Simulation summary

Calculations on XeF2 on unpassivated, bare Cu(100) (coverage 0.99 per nm², reacted: split into Xe (on Cu) and 2 × F (on Cu), 2 Xe-F bonds opened) with vdW-DF2 yield a shortest bond from adsorbate F to surface Cu of 2.00 Å.